According to PET-OMAD-S+D3(BJ) (machine-learned potential), GaInNa2H4 (Amm2) has a G_Hill of 11.45 GPa, a VRH Young's modulus of 29.23 GPa, a νH of 0.277, an isotropic aggregate VP of 3.364 km s⁻¹, an isotropic aggregate VS of 1.869 km s⁻¹ and a θD from the mean sound velocity of 252.1 K.